[PBE+D3] BaAu2 [#191]: formation energy per atom = -0.6 eV atom⁻¹
[LDA] TaNbC2 [P3m1] (remark: doubtful: it includes the strain energy of another functional's geometry): formation energy per atom = -0.7 eV atom⁻¹
[PBEsol] Ga2NAs [#6]: formation energy per atom = -0.2 eV atom⁻¹
[SevenNet-l3i5 (machine-learned potential)] FePt2Ni [#187]: formation energy per atom = 0.0 eV atom⁻¹